Computed values

| Crystal | Space group | System | Theory | Remark | Result |
|---|---|---|---|---|---|
| Ta4SeS | P4mm | (110) surface, 7.1 Å film | DFT-PBEsol | - | mean nearest-neighbour distance 2.569 angstrom; slab thickness between the outermost nuclei 5.382 angstrom; smallest interatomic separation 2.454 angstrom |
| WNbSi4 | - | (001) film, about 12 Å thick, with As for the outermost Si | DFT-PBEsol | - | mean nearest-neighbour distance 2.613 angstrom; vertical height h between the lowest and highest atoms 10.81 angstrom; distance from a substituted site to the nearest host atom in the film 2.631 angstrom |
| SnSiO4 | - | (010) film, about 10 Å thick ({110} on the underlying tetragonal axes), with S for the outermost O | DFT-PBE | - | mean nearest-neighbour distance 1.908 angstrom; vertical height h between the lowest and highest atoms 10.08 angstrom; distance from a substituted site to the nearest host atom in the film 2.194 angstrom |
| CoNiAlAs | Pmc2₁ | (0 1 0)-oriented surface, 11.4 Å thick film | DFT (LDA) | - | mean nearest-neighbour distance 2.289 angstrom; slab thickness between the outermost nuclei 10.18 angstrom; smallest interatomic separation 2.229 angstrom |
| NiCuAl₂ | Cm | (0 1 0)-oriented surface, 8.7 Å thick film | DFT-PBE | - | mean nearest-neighbour distance 2.458 angstrom; slab thickness between the outermost nuclei 7.400 angstrom; smallest interatomic separation 2.361 angstrom |
| InGa₅Se₄S₂ | Cm | nanosheet, 2L | PBE+D3(BJ) | - | mean nearest-neighbour distance 2.432 angstrom; vertical height h between the lowest and highest atoms 13.04 angstrom; mean spacing of neighbouring layers 7.968 angstrom |
| TaP2 | C2/m | (100) surface, 7.7 Å film | DFT-PBEsol | - | mean nearest-neighbour distance 2.388 angstrom; slab thickness between the outermost nuclei 6.081 angstrom; smallest interatomic separation 2.180 angstrom |
| MnPdGe | - | (10-10) film, about 10 Å thick, with Ni for the outermost Pd | DFT-PBEsol | - | mean nearest-neighbour distance 2.462 angstrom; vertical height h between the lowest and highest atoms 8.297 angstrom; distance from a substituted site to the nearest host atom in the film 2.293 angstrom |
| CoNiSi₄ | P4/mmm | (1 0 1)-oriented surface, 12.4 Å thick film | DFT-PBE | - | mean nearest-neighbour distance 2.313 angstrom; slab thickness between the outermost nuclei 10.79 angstrom; smallest interatomic separation 2.281 angstrom |
| Au | Im-3m | (110) surface, 11.7 Å film | DFT-PBE | - | mean nearest-neighbour distance 2.853 angstrom; slab thickness between the outermost nuclei 9.332 angstrom; smallest interatomic separation 2.847 angstrom |
| RbLiF2 | C2/c | (001) surface, 3.9 Å film | DFT-PBEsol | - | mean nearest-neighbour distance 1.993 angstrom; slab thickness between the outermost nuclei 2.641 angstrom; smallest interatomic separation 1.760 angstrom |
| ordered Hf₀.₂₅Zr₀.₇₅ | P6₃/mmc | (0001)-oriented surface, 7.6 Å thick film | DFT-PBEsol | - | mean nearest-neighbour distance 3.053 angstrom; slab thickness between the outermost nuclei 4.911 angstrom; smallest interatomic separation 3.043 angstrom |
| TiW₆ | C2/m | (1 1 0)-oriented surface, 8.6 Å thick film | DFT-PBEsol | - | mean nearest-neighbour distance 2.608 angstrom; slab thickness between the outermost nuclei 7.686 angstrom; smallest interatomic separation 2.506 angstrom |
| K₂GeF₆ | P3̄m1 | (101̄0)-oriented surface, 14.6 Å thick film | DFT-PBEsol | - | mean nearest-neighbour distance 2.029 angstrom; slab thickness between the outermost nuclei 12.79 angstrom; smallest interatomic separation 1.800 angstrom |
| BVS₄ | I4̄ | (1 0 0)-oriented surface, 12.6 Å thick film | DFT-PBEsol | - | mean nearest-neighbour distance 1.944 angstrom; slab thickness between the outermost nuclei 12.23 angstrom; smallest interatomic separation 1.802 angstrom |
| NbSiAs | P4/nmm | (1 0 0)-oriented surface, 3.5 Å thick film | DFT-PBEsol | - | mean nearest-neighbour distance 2.506 angstrom; slab thickness between the outermost nuclei 1.697 angstrom; smallest interatomic separation 2.430 angstrom |
| Nb₂CO | R3̄m | (101̄0)-oriented surface, 4.6 Å thick film | DFT-PBE | - | mean nearest-neighbour distance 2.061 angstrom; slab thickness between the outermost nuclei 3.271 angstrom; smallest interatomic separation 1.964 angstrom |
| MnFe | P4/mmm | (1 1 0)-oriented surface, 10.3 Å thick film | DFT-PBEsol | doubtful | mean nearest-neighbour distance 2.350 angstrom; slab thickness between the outermost nuclei 8.464 angstrom; smallest interatomic separation 2.319 angstrom |
| LiGaSSe | Pmn2₁ | (1 0 0)-oriented surface, 3.9 Å thick film | DFT-PBEsol | - | mean nearest-neighbour distance 2.347 angstrom; slab thickness between the outermost nuclei 2.402 angstrom; smallest interatomic separation 2.252 angstrom |
| MoSeTe | P6₃mc | nanosheet, 5L | PBE+D3(BJ) | - | mean nearest-neighbour distance 2.597 angstrom; vertical height h between the lowest and highest atoms 29.85 angstrom; mean spacing of neighbouring layers 6.588 angstrom |
| B1 LiF | - | (0 0 1)-oriented surface, 10.0 Å thick film | DFT-PBEsol | - | mean nearest-neighbour distance 1.989 angstrom; slab thickness between the outermost nuclei 8.077 angstrom; smallest interatomic separation 1.969 angstrom |
| ordered Hf₀.₅Ti₀.₅Si | P2₁/m | (0 1 0)-oriented surface, 9.2 Å thick film | DFT-PBEsol | - | mean nearest-neighbour distance 2.490 angstrom; slab thickness between the outermost nuclei 7.566 angstrom; smallest interatomic separation 2.381 angstrom |
| anti-Ruddlesden-Popper Ca₄P₂O | - | (1 0 0)-oriented surface, 4.5 Å thick film | DFT-r2SCAN | - | mean nearest-neighbour distance 2.534 angstrom; slab thickness between the outermost nuclei 2.492 angstrom; smallest interatomic separation 2.243 angstrom |
| orthorhombic tridymite (SiO₂) | C222₁ | (1 1 0)-oriented surface, 4.4 Å thick film | DFT-PBE | - | mean nearest-neighbour distance 1.638 angstrom; slab thickness between the outermost nuclei 2.289 angstrom; smallest interatomic separation 1.617 angstrom |